First-principles data

[PBEsol] Pb2Bi2AsPO10 (P1): CBM effective mass = 0.62 m_e
[r2SCAN] orthorhombic Sr2ZnAsSb (Cmc2_1): CBM effective mass = 0.56 m_e